Computed values

Q: What does PBEsol on r2SCAN+rVV10 geometries give for anatase TiO2 with 1 Mg for Ti and 1 O vacancy in 16 formula units (lowest arrangement found, stress-free, space group Pm, the ideal anatase cell's axes a ≤ b) (remark: this method missed its lab check)?
A: The ε_∞ along a is 6.41, the high-frequency dielectric constant along b is 6.12 and the ε_∞ along c is 5.87.